Calculated properties

According to optB88-vdW//rev-vdW-DF2, the reaction Zr(CH3O)(MeCp)2(CH3)(g) + 2 SiH4(g) → ZrSi2(s) + 2 cyclo[C(CH2)CHCHCHCH](g) + 1/2 C2H2(g) + CO(g) + 15/2 H2(g) (remark: this method missed its lab check, putting depositions too far uphill) has an electronic reaction energy of 7.33 eV, a reaction free energy with each gas at 1 bar (200 °C) of 1.47 eV, a reaction free energy with each gas at 1 bar (300 °C) of 0.46 eV and a reaction free energy with each gas at 1 bar (400 °C) of -0.56 eV.